a-InGaZnO4 cooled at a rate of 3 × 10¹² K/s, O atom (neighbours Zn at 2.03 Å (which has 5 O), In at 2.11 Å (5 O), In at 2.19 Å (6 O), Zn at 2.21 Å (5 O)), quenched sample no. 5, free of defects by DFT (r2SCAN) (remark: not checked against measurements; a learned potential made the glass) -> O 1s BE shift (initial state only) vs. mean O BE of the defect-free film -0.47 eV
Al3 N4 Y1 (#8), substitutional lanthanum on the yttrium site, alloy with ordered site occupancies by r²SCAN with HSE06 band edges -> most positive thermodynamically stable charge state 1 e, lowest stable defect charge state 0.00 e
Ti-substituted Pbca Hf0.5Zr0.5O2 (antipolar orthorhombic), Ti/(all cations) = 6.25%, in-plane lattice fixed to the polar phase's (111) plane at -3% biaxial strain, most stable orientation of this phase, one Hf15Zr15Ti2O64 special quasirandom structure by DFT (r2SCAN) (remark: not checked against measurements) -> theoretical bandgap (counting any defect levels) 3.52 eV
gas-phase dissociative ionization e⁻ + Ga(EtCp)Me → GaMe⁺ + EtCp + 2 e⁻ by ωB97M-V//ωB97X-D3(BJ) (remark: not checked against measurements) -> 0 K thermochemical limit for the reaction 8.94 eV
tetragonal (P42/nmc) HfO2 with Al on 12.5% of the cation sites and compensating vacancies on 3.12% of the O sites, with the dopants filling adjacent cation planes in turn, normal to the polar phase's b axis, stress-free, Hf28Al4O62 cell by r²SCAN+rVV10 (remark: this method missed its lab check; the tetragonal cell is distorted, and is tetragonal only on average) -> mean static k value at fixed strain 33.0, minimum principal value of the static relative permittivity tensor at fixed strain 22.9, intermediate principal static dielectric constant at constant strain 34.3, highest principal static k value at fixed strain 41.7
neutral aqueous hydrolysis of B(OH)2–OB(OH)2 (a cluster mimicking B2O3) at the B–O bond, model with 3 extra explicit waters, reacting associatively in pure water by r²SCAN-D4/SMD//B3LYP-D4 (remark: this method missed its lab check; in ωB97M-V/SMD it lies below a neighboring minimum, so is no barrier from that side) -> ΔG‡(TS2, H transfer) measured from the separated reactants at 25 °C 25.8 kJ mol⁻¹, relative Gibbs energy of the third transition state (hydrogen transfer, 25 °C, separated reactants = 0) 34.3 kJ mol⁻¹
hydrogenated amorphous silicon, with 10% H (modelled as H12Si108), reaction Si-H + HF → Si-F + H2 of one molecule with one Si-H bond, at one 1.5 Å bond picked for a low product, with the attacked Si bonded to 1 H and 3 Si, and the leaving H to 1 Si by PBE0-D3(BJ) on r²SCAN+rVV10 geometries (remark: barely checked against measurements; a learned potential made the glass; probably about 0.2 eV too low, to judge by coupled cluster on molecules) -> activation barrier ΔE‡ referenced to the molecule's most stable precursor state at the bond 1.60 eV
Au (Fm-3m), free-standing 1.56 nm diameter [100] nanowire, 45 atoms per repeat by PBEsol on rescaled r²SCAN geometries (remark: this method missed its lab check on elements' work functions) -> electron work function 5.10 eV
As1 Co1 Hf1 (#62), r²SCAN geometry, b < a < c setting by LAK (remark: its Fermi surface is small, so slight doping could change this greatly) -> resistivity–mean free path product for transport along a, constant-λ approximation 268 ×10⁻¹⁶ Ω m², ρλ along the b axis at constant λ 126 ×10⁻¹⁶ Ω m², c-axis ρ₀λ figure of merit in the constant-mean-free-path approximation 208 ×10⁻¹⁶ Ω m², resistivity scaling figure of merit ρλ (constant-λ approximation, from orientation-averaged σ) 182 ×10⁻¹⁶ Ω m²
epitaxial Ir strained to the in-plane lattice of Rh(100) by RPBE (remark: the same calculation in r2SCAN+rVV10 missed its lab check on wetting) -> differential formation energy per atom of monolayer 1, unstrained bulk metal reference (wetting if negative) 0.24 eV, layer 2 addition energy per atom, relative to the equilibrium bulk metal -0.02 eV, layer 3 addition energy per atom, relative to the equilibrium bulk metal 0.01 eV, change in surface energy on adding the first monolayer, relative to the bulk metal 0.51 J/m², Eb per atom at 1 ML vs. free atoms (positive = bound) 6.29 eV, energy per atom for the first ML to go subsurface, under the outermost substrate layer -0.31 eV
reaction 3 IrH(PF3)4(g) + 5 SiH4(g) → Ir3Si5(s) + 12 PF3(g) + 23/2 H2(g) by r²SCAN+rVV10//rev-vdW-DF2 (remark: this method missed its lab check, putting depositions too far uphill) -> electronic energy change of the reaction, ΔE 2.97 eV, Gibbs free energy of reaction at 200 °C and 1 bar partial pressure of each gas -8.18 eV, Gibbs free energy of reaction at 300 °C and 1 bar partial pressure of each gas -10.26 eV, Gibbs free energy of reaction at 400 °C and 1 bar partial pressure of each gas -12.33 eV
dissociative electron ionisation of an isolated CrOF4 molecule into CrOF3⁺, atomic fluorine and 2 outgoing electrons by ωB97M-V//ωB97X-D3(BJ) (remark: not checked against measurements) -> 0 K thermochemical limit for the reaction 12.92 eV
Cu(111) with no preadsorbed species, band of the skeletal bend at CH bonded to two C (mixed with the bend of CH bonded to two C and Cu; C-C stretch of CH bonded to two C; the 2nd highest in wavenumber of 5 such; one mode per cell) at the reacting site after the step aniline → NHPh* + H* (aniline dissociates at a bond to H), in-plane cell area of 0.9 nm² by r²SCAN+rVV10 (remark: such values missed their lab check in r2SCAN+rVV10; the product may have lower forms) -> band position (harmonic approximation) 823 cm-1
the reaction Al(CH3CH(CH2)CH3)Br* → Al(CH3CH(CH2)CH3)* + Br* on Al-terminated Al3Ti(110) by optB88-vdW//rev-vdW-DF2 (remark: this method puts whole depositions too far uphill) -> ΔE_rxn (species adsorbed separately) 0.21 eV
the second transition state in the aqueous cleavage of the Si-Si bond of SiH2(OH)-Si(SiH3)3 (a cluster model of silicon) by OH⁻, 3 further explicit waters, etchant at 1 mol/L, associative path; at this point: Si-Si breaks by B3LYP-D4/C-PCM -> Si–Si distance to the leaving group 2.724 Å, magnitude of the unstable-mode frequency 107 cm-1
bare Si(100), with buckled dimers (p(2×2)), surface Si atom (bonded to 3 Si, and to O of the adsorbate; 0.4 Å below the adsorbate-free surface's top heavy atom) beside intact adsorbed HCHO, coverage 0.85 per nm² by PBEsol ΔSCF on r²SCAN+rVV10 geometries -> BE(Si 2p3/2) relative to E_vac of the surface prior to adsorption (single-line experimental calibration) 104.91 eV, Si 2p3/2 relative binding energy (substrate line set to zero) 0.57 eV
Ca-Hf co-doped wurtzite AlN with 8.33% Ca and 8.33% Hf on the cation sites, (0001) film, equibiaxial strain -2%, one SQS realization, cell contents Al40Ca4Hf4N48 by r²SCAN+rVV10 -> effective coordination number around N 3.7, average length of bonds to N 1.900 Å
gaseous [BH2(OMe)]2 by PBE0-D3(BJ) -> B-L bond length (L bound through H) 1.204 Å, B-L bond length (L bound through O) 1.541 Å, IAO atomic charge at the B center 0.07 e, Bader charge of the central B atom 2.06 e, interatomic distance between the two central atoms 2.182 Å
slab model of the orthorhombic Pca21 Hf0.5Zr0.5O2 (001) surface (free-standing, 6 cation layers), polar axis c, Hf and Zr in alternate planes, with 1 × (O replaced by NH) on each face per 26 Å² cell, faces named by its polarization as cut by r²SCAN+rVV10 (remark: not checked against measurements; the film left that phase as it relaxed, and what it became depends on the search) -> eff. coordination no., cation layer 1 from the positive-polarization side 5.0, eff. coordination no., cation layer 2 from the positive-polarization side 6.4, eff. coordination no., cation layer 3 from the positive-polarization side 6.6, eff. coordination no., cation layer 4 from the positive-polarization side 6.6, eff. coordination no., cation layer 5 from the positive-polarization side 6.4, eff. coordination no., cation layer 6 from the positive-polarization side 5.0
gas-phase reaction NbBr5⁻ → NbBr4⁻ + Br by ωB97M-V//ωB97X-D3(BJ) (remark: not checked against measurements; far from the other functionals) -> energy change on dissociation at 0 K 2.58 eV
epitaxial V strained to the in-plane lattice of Pt(100) by r²SCAN+rVV10 -> pseudomorphic strain of the layer relative to its own body-centred cubic (100) plane (positive when stretched) -6.7 %
amorphous oxide of In and Ga in the atomic ratio 1:2, 108 O atoms, quenched sample no. 2, free of defects by HSE06 on r²SCAN geometries (remark: such values missed their lab check; a learned potential made the glass) -> overall mean magnitude of the ¹⁷O NMR quadrupolar coupling C_Q 4.65 MHz, average absolute nuclear quadrupole coupling constant (C_Q) of ¹⁷O for the 82 sites with 3-fold metal coordination 5.28 MHz, average absolute nuclear quadrupole coupling constant (C_Q) of ¹⁷O for the 24 sites with 4-fold metal coordination 2.42 MHz
Si-Si bond oxidation by Cl2 in water (silicon cluster model SiH2(SiH3)-SiH3), +3 explicit H2O, 1 M etchant, 1-step oxidation by LC-ωPBE-D3(BJ)/SMD//B3LYP-D4 (remark: this method missed its lab check) -> Gibbs free energy barrier at 25 °C (largest rise from the reactants or any preceding minimum) 113.3 kJ mol⁻¹, log10(k_Eyring/s⁻¹) per bond at 25 °C with 1 mol/L etchant -7.1
V atom in place of W in an isolated WS2 monolayer (2H polytype) with both in-plane lattice constants expanded by 4% by r²SCAN+rVV10 (remark: a lower bound, as the guest's own compounds aren't counted; not checked against measurements) -> energy of formation when neutral, tungsten-rich, taking vanadium from its bcc crystal -0.35 eV, energy of formation when neutral, sulfur-rich, taking vanadium from its bcc crystal -2.74 eV
gaseous CrO by ωB97M-V//PBE0-D3(BJ) -> spin multiplicity 2S+1 of the electronic ground state 5
gas-phase ion-pair formation e⁻ + AlMe2(SH) → AlMe2⁺ + SH⁻ + e⁻ by CCSD(T)//ωB97X-D3(BJ) (remark: not checked against measurements) -> 0 K thermochemical limit for the reaction 8.14 eV
bare Ir(111), surface Ir atom (bonded to 9 Ir, and to Cl of the adsorbate; level with the adsorbate-free surface's top heavy atom; one of 3 alike) beside the adsorbed product of the step MoO2Cl2 → MoO2Cl* + Cl*, coverage 0.98 per nm² by r²SCAN ΔSCF on r²SCAN+rVV10 geometries (remark: its lab check passed, but had no case like this; the product may have lower forms) -> BE(Ir 4f7/2) relative to the Fermi edge with single-line experimental calibration 60.45 eV, Ir 4f7/2 relative binding energy (substrate line set to zero) -0.36 eV, Ir 4f7/2 CLS in the initial-state approximation, relative to the substrate peak -0.36 eV, final-state relaxation term in BE(Ir 4f7/2) − BE(substrate Ir 4f7/2) 0.00 eV
a-SiN:H with 20 at.% H (Si44N62H26 model), reaction Si-N + H2O → Si-OH + H-N of one molecule with one Si-N bond, one typical bond, r = 1.71 Å, θ(Si–N–Si) = 111°/131° to it, nearest neighbors of attacked Si: 4 N, of leaving N: 3 Si by r²SCAN+rVV10 (remark: the glass is a bond-switching model; other bonds change too; the attacked bond doesn't fully break) -> ΔZPE‡ relative to the separated gas molecule and glass host 0.02 eV, ZPE(products) − ZPE(free reactant molecule) − ZPE(empty glass) 0.15 eV
a-InGaZnO (In:Ga:Zn = 4:2:3), In atom (with a share of the trapped electrons; neighbours O at 2.15, 2.29 and 2.39 Å; nearest metal Zn at 2.67 Å; 1.36 Å from the defect) at an O vacancy (charge 0; the missing O was bonded to 1 In, 1 Ga and 1 Zn; nearest metals In at 1.4 Å, Zn at 1.9 Å, Zn at 2.7 Å, Ga at 3.1 Å and In at 3.4 Å) by HSE06 on r²SCAN geometries (remark: such values missed their lab check, which had only other elements; a learned potential made the glass) -> ¹¹⁵In C_Q -478 MHz, ηQ 0.13
the reaction MoHOF3* → MoOF3* + H* on Mo(110) by r²SCAN+rVV10//rev-vdW-DF2 (remark: the same calculation in rev-vdW-DF2 missed its lab check) -> activation barrier relative to the adsorbed reactant 0.23 eV
amorphous oxide of In and Ga in the atomic ratio 1:5, Ga atom (neighbours O at 1.81, 1.85 and 1.88 Å; nearest metal Ga at 2.99 Å; 1.68 Å from the defect) with the most spin in its sphere at an O vacancy (charge +1; the missing O was bonded to 1 In and 2 Ga; nearest metals Ga at 1.6 Å, Ga at 1.7 Å, In at 2.6 Å, Ga at 3.3 Å and In at 3.7 Å) by LAK on r²SCAN geometries (remark: a learned potential made the glass; this form is never the stable one in HSE06) -> atomic s spin population ρs in the PAW sphere 0.097 electrons, on-site p spin magnetisation within the PAW radius 0.108 electrons, d-projected spin population within the atomic PAW sphere 0.004 electrons
Ta (#229), tensile axis ∥ [211], all other σij = 0 by DFT (r2SCAN) -> Cauchy stress at 12.5% tensile strain 13.9 GPa, Cauchy stress at 15% tensile strain 15.0 GPa, Cauchy stress at 16.2% tensile strain 15.1 GPa